Simulation summary

EAM (force field) run on Ni3Fe (space group R-3m), uniaxial ε_[0001] = -3.6%, ε_⊥ = 0 finished: E_strain = 15.54 meV per atom, σ_uniaxial (tensile > 0) = -12.99 GPa
DFT (PBEsol) run on SnSe, sheet, +4.5% biaxial strain in its plane finished: E_strain = 29.84 meV per atom, average in-plane stress (tensile positive) = 2.111 N/m
DFT (PBEsol) run on CuAu-I ordered InGaAs2 (space group P-4m2), +0.75% biaxial strain in the (001) plane finished: E_strain = 0.747 meV per atom, average in-plane normal stress (+ tensile, − compressive) = 0.649 GPa
DFT (PBEsol) run on HfZrSn2Se8, sheet, +2.4% uniaxial strain in its plane, at right angles to a shortest lattice vector (remark: doubtful: the k-mesh, or the interpolation on it, may be too coarse) finished: E_strain = 3.170 meV per atom, uniaxial stress (tension positive) = 0.684 N/m
PET-OMat-S (machine-learned potential) run on TiVO4 (space group Pnc2), uniaxial strain ε = -1% along [001] finished: E_strain = 0.640 meV per atom, σ_uniaxial (tensile > 0) = -2.022 GPa
PET-MAD-S 1.6 (machine-learned potential) run on TiNb5W2C4 (space group Pm), uniaxial strain ε = -0.8% along [001] finished: E_strain = 0.824 meV per atom, σ_uniaxial (tensile > 0) = -2.351 GPa
PET-OMat-S (machine-learned potential) run on VTi2ZrN4 (space group P2/m), +2% (010) biaxial strain, out-of-plane dimension fixed finished: E_strain = 14.03 meV per atom, average in-plane normal stress (+ tensile, − compressive) = 10.62 GPa
rev-vdW-DF2 run on Mo2SeTe3 (space group P3m1), (0001) biaxial strain, ε = +1% finished: E_strain = 2.297 meV per atom, average in-plane normal stress (+ tensile, − compressive) = 1.543 GPa
GFN1-xTB (tight binding) run on W3MoS2Se6 (space group P3m1), (0001) biaxial strain, ε = +1.6% finished: E_strain = 5.680 meV per atom, average in-plane normal stress (+ tensile, − compressive) = 2.976 GPa
PET-OMAD-S (machine-learned potential) run on cadmium selenite (space group Pnma), (010) biaxial strain, ε = +1.6% finished: E_strain = 2.490 meV per atom, average in-plane normal stress (+ tensile, − compressive) = 1.821 GPa
PET-OMat-S (machine-learned potential) run on CdMnSe2 (space group Cm), (010) biaxial strain, ε = +0.8% finished: E_strain = 0.685 meV per atom, average in-plane normal stress (+ tensile, − compressive) = 0.499 GPa
MACE-MPA-0+D3(BJ) (machine-learned potential) run on SnSi7C8 (space group Cm), (001) biaxial strain, ε = +0.5% finished: E_strain = 0.858 meV per atom, average in-plane normal stress (+ tensile, − compressive) = 2.501 GPa